Calculated properties

Crystal	Symmetry	Case	Functional	Remark	a_iso(²⁷Al) [MHz]	²⁷Al anisotropic hyperfine constant b (A∥ = a + 2b) [MHz]
wurtzite AlN	P63mc	Si on Al's site next to a vacancy of N, charge +1, spin 1/2, about Cs symmetry, nucleus: Al with 4 N at 1.88 to 1.90 Å, 6.3 Å from the atom with the most spin, mean of 2 alike	DD-PBE0 on HSE06 geometries	the isotropic part lacks core polarization	11.5	1.25
alpha-Al2O3	R-3c	Cl on O's site next to Y on Al's site, charge +2, spin 1/2, about C1 symmetry, nucleus: Al with 6 O at 1.84 to 1.96 Å, 1.93 Å from the atom with the most spin	DD-PBE0 on HSE06 geometries	the isotropic part lacks core polarization	-16.4	1.73